Calculated properties

At the LDA level, the (11-20) surface of CuPt-ordered Ga2AsSb in R3m (6.4 Å film) (remark: doubtful: it includes the strain energy of another functional's geometry) shows a surface energy of 0.7 J/m².
At the r2SCAN level, the (010) surface of InGaSb2 in Cm (14.1 Å film) (remark: doubtful: it includes the strain energy of another functional's geometry) shows a surface energy of 0.4 J/m².
At the PBE level, the (100) tetragonal Hf<sub>4</sub>CP<sub>4</sub> surface in I4/mmm (thickness t = 9.1 Å) (remark: doubtful: it includes the strain energy of another functional's geometry) shows a surface energy of 0.8 J/m².
According to PBEsol, the (11-20) surface of HfGa in P-6m2 (10.9 Å film) (remark: doubtful: it includes the strain energy of another functional's geometry) has a surface energy of 1.5 J/m².
According to PET-OMat-S (machine-learned potential), the (11-20) w-BN surface (thickness t = 3.8 Å) has a surface energy of 2.5 J/m².
At the WC level, the (110) surface of LaTaN2O in Fmmm (5.6 Å film) (remark: doubtful: it includes the strain energy of another functional's geometry) shows a surface energy of 1.4 J/m².
According to revPBE, the (001) surface of B20 CoSi in P213 (8.9 Å film) (remark: doubtful: it includes the strain energy of another functional's geometry) has a surface energy of 1.7 J/m².
According to PET-OMAD-S (machine-learned potential), the (10-10) trigonal In<sub>2</sub>AlP<sub>3</sub> surface in P-3m1 (thickness t = 13.2 Å) has a surface energy of 0.7 J/m².
According to MACE-MPA-0 (machine-learned potential), the (001) rutile MoO<sub>2</sub> surface (thickness t = 6.3 Å) has a surface energy of 1.5 J/m².
At the PBEsol level, the (11-20) surface of wurtzite InN in P63mc (7.1 Å film) shows a surface energy of 1.4 J/m².
According to r2SCAN, the (001) surface of Fe2As in P4/nmm (11.6 Å film) (remark: doubtful: it includes the strain energy of another functional's geometry) has a surface energy of 0.5 J/m².
At the vdW-DF-cx level, the (11-20) surface of MoN in P63/mmc (5.7 Å film) (remark: doubtful: it includes the strain energy of another functional's geometry) shows a surface energy of 2.9 J/m².
At the PBE level, the (100) monoclinic Nb<sub>4</sub>V<sub>2</sub>C<sub>3</sub>N<sub>3</sub> surface in C2/m (thickness t = 13.7 Å) (remark: doubtful: it includes the strain energy of another functional's geometry) shows a surface energy of 2.3 J/m².
At the PBEsol level, the (11-20) surface of In2Al3P2As3 in R3m (6.1 Å film) shows a surface energy of 0.8 J/m².
According to LDA, the (010) monoclinic Cd<sub>3</sub>HgTe<sub>4</sub> surface in Cm (thickness t = 9.2 Å) (remark: doubtful: it includes the strain energy of another functional's geometry) has a surface energy of 0.3 J/m².
At the PET-OMat-S (machine-learned potential) level, the (010) monoclinic NiCu<sub>5</sub> surface in C2/m (thickness t = 7.5 Å) shows a surface energy of 1.8 J/m².